Simulation summary

Compound  Symmetry  System  Method  Remark  Enthalpy of formation [eV atom⁻¹]
PbCdSnTe3  P3m1  -  LDA  doubtful: it includes the strain energy of another functional's geometry  -0.26
V2WMn2  #166  -  MACE-MPA-0 (machine-learned potential)  -  -0.12
Cu2ZnSnSe2Te2  #1  P1 order with 50% unlike pairs  PET-OMat-S (machine-learned potential)  -  -0.26
Nb3WCN2  #44  -  GGA-PBEsol  -  -0.83
Rh8Li3ZnGe4  #139  -  r²SCAN  -  -0.49
ordered InSn0.5Ge0.5Se2  #10  -  r²SCAN  -  -0.38
TiW3C2N2  P3m1  -  OFR2  doubtful: it includes the strain energy of another functional's geometry  -0.49
MgSn3N  #221  -  PET-OMat-S (machine-learned potential)  -  0.44
V4C2InSn  P-6m2  -  MACE-MPA-0 (machine-learned potential)  -  -0.38
In4C2SSe  I-4  -  HSE  -  0.11
Ag6GeSO8  I41/amd  -  r²SCAN  -  -0.89
ordered Sn0.5Ge0.5O2  #82  -  SevenNet-l3i5 (machine-learned potential)  -  -1.47